formula & case & method & remark & result \\
\hline
splitting of Si(CH3)2(OH)–OSiH3 (a cluster mimicking low-k organosilica) at the Si–O bond by OH⁻ under aqueous conditions & 3 extra explicit H2O, [etchant] = 1 M, associative pathway & DLPNO-CCSD(T)/CBS//B3LYP-D4 plus ωB97M-V/SMD solvation & this method missed its lab check & Gibbs free energy barrier at 25 °C (largest rise from the reactants or any preceding minimum) 67.8 kJ mol⁻¹; log10 of the pseudo-first-order Eyring rate constant per bond in s⁻¹ at 25 °C and 1 mol/L etchant 0.9 \\
the aqueous cleavage of the Si-Cl bond of Si(OSiH3)(OH)2-Cl (a cluster model of SiO2 with leftover Cl) by water (helped by HF) & 3 further explicit waters, etchant at 1 mol/L, associative path & DLPNO-CCSD(T)/CBS//B3LYP-D4 plus ωB97M-V/SMD solvation & this method missed its lab check & Gibbs free energy barrier at 25 °C (largest rise from the reactants or any preceding minimum) 54.8 kJ mol⁻¹; log10 of the pseudo-first-order Eyring rate constant per bond in s⁻¹ at 25 °C and 1 mol/L etchant 3.2 \\
Si–O bond cleavage in Si(OSiH3)3-OH (a cluster model of SiO2) by H2SO4 in aqueous solution & associative mechanism, 3 additional explicit waters, preformed etchant complex at 1 mol/L & LC-ωPBE-D3(BJ)/SMD//B3LYP-D4 & this method missed its lab check & Gibbs free energy barrier at 25 °C (largest rise from the reactants or any preceding minimum) 74.4 kJ mol⁻¹; log10 of the Eyring rate constant per bond (s⁻¹) at 25 °C and 1 M preassociated etchant -0.2 \\
cleavage of the Si–N bond of the silicon nitride cluster model Si(NHSiH3)(NH2)2-NH2 by HF in aqueous solution & 3 additional explicit H₂O, etchant at 1 mol L⁻¹, alternative pathway (associative) rather than the lowest found & PBE0-D3(BJ)/SMD//B3LYP-D4 & this method missed its lab check; ωB97M-V's Si-N barriers are far below those from measured etch rates & Gibbs free energy barrier at 25 °C (largest rise from the reactants or any preceding minimum) 23.8 kJ mol⁻¹ \\